Ti2O3(SO4) (C2/m, no. 12) | r²SCAN+rVV10 | theoretical VBM–CBM gap: 2.81 eV
KNaBaMgI6 (Cc, no. 9) | diffusion Monte Carlo on cohesion (with LDA's fixed nodes, against r²SCAN) | DMC correction to the cohesive energy: 0.06 eV atom⁻¹
Nb2O3 (niobium oxide) (C2/c, no. 15) | r2SCAN | mass per unit volume: 6.87 g/cc | energy relative to competing phases: 39 meV atom⁻¹ | cohesive energy: 6.82 eV atom⁻¹ | density of states at the Fermi level: 0.22 per eV per atom
BaTi2Se5 (barium titanium selenide) (P-1, no. 2) | r2SCAN | ΔE_f: -1.50 eV atom⁻¹
YFe2B2 (yttrium iron boride) (I4/mmm, no. 139), double counting: fixed, bands: pbesol, kelvin: 600 | PBEsol+DMFT at 600 K with a fixed double counting | magnetic-ion PDOS normalized to the total DOS at the poorer DMFT gap edge (0 when the gap is absent or determined by a wide band): 0.00 %
Ba2AsN3 (Cmcm, no. 63), (010) facet | r2SCAN (remark: perhaps lowered by a distortion) | specific surface energy: 0.68 J/m²
Sc2Co12P7 (scandium cobalt phosphide) (P-6, no. 174) | r2SCAN | ΔE_f: -0.74 eV atom⁻¹
CBi2 (P-3m1, no. 164) | r²SCAN+rVV10 | ΔE_f: 0.04 eV atom⁻¹
BiAl3O6 (bismuth aluminum oxide) (R-3, no. 148) | r²SCAN+rVV10 | G: 53 GPa | Young modulus: 127 GPa
MgB2C4 (C2/c) | r2SCAN | B_0: 163 GPa
Heusler Fe2TiSb, double counting: fixed, bands: r2scan, kelvin: 600 | r²SCAN+DMFT at 600 K with a fixed double counting | magnetic-ion PDOS normalized to the total DOS at the poorer DMFT gap edge (0 when the gap is absent or determined by a wide band): 0.00 %
Ir2Si3 (iridium silicide) (P63/mmc, no. 194) | r2SCAN | net spin moment: 0.00 μB/atom